[GGA-PBE] WMo2 [Fmmm], (100) in-plane biaxial strain of -2%: d_max from Mo to its first coordination shell = 2.728 Å, strain component in the direction normal to (100) = 1.531 %
[GGA-PBEsol] W2MoSi6 [C222], -0.5% biaxial strain in the (010) plane: d_max from Mo to its first coordination shell = 2.681 Å, strain component in the direction normal to (010) = 0.262 %
[GGA-PBEsol] Na2VMoO4 [C2/m], (010) in-plane biaxial strain of +3% (remark: doubtful): d_max from Mo to its first coordination shell = 2.116 Å, strain component in the direction normal to (010) = -1.440 %
[PBE+D3(BJ)] TaMoS4 [Cm], (100) in-plane biaxial strain of -1.5%: d_max from Mo to its first coordination shell = 2.412 Å, strain component in the direction normal to (100) = 0.462 %
[PBE+D3(BJ)] Mo3ReS8 [Pmm2], +0.5% [010] uniaxial strain: d_max from Mo to its first coordination shell = 2.439 Å
[r²SCAN] ordered W0.75Mo0.25Si2 [P2/m], (010) in-plane biaxial strain of +3%: d_max from Mo to its first coordination shell = 2.704 Å, strain component in the direction normal to (010) = -1.004 %
[GGA-PBEsol] ordered W0.6Mo0.4 [Fmmm], (100) in-plane biaxial strain of -2.4%: d_max from Mo to its first coordination shell = 2.700 Å, strain component in the direction normal to (100) = 1.934 %
[GGA-PBE] HfMoTiN3 [Imm2]: d_max from Mo to its first coordination shell = 2.325 Å
[r2SCAN+D3(BJ)] WMo3S8 [Imm2]: d_max from Mo to its first coordination shell = 2.408 Å
[PBE+D3(BJ)] ordered W0.25Mo0.75Te2 [Pm], -1% [010] uniaxial strain: d_max from Mo to its first coordination shell = 2.875 Å, average lateral strain = 0.355 %
[PBE+D3(BJ)] Ta2NbMoSe8 [Imm2], (010) in-plane biaxial strain of +2.4%: d_max from Mo to its first coordination shell = 2.567 Å, strain component in the direction normal to (010) = -0.852 %
[rev-vdW-DF2] ordered W0.25Mo0.75Se2 [Pmm2], +1.5% [100] uniaxial strain: d_max from Mo to its first coordination shell = 2.549 Å, average lateral strain = -0.305 %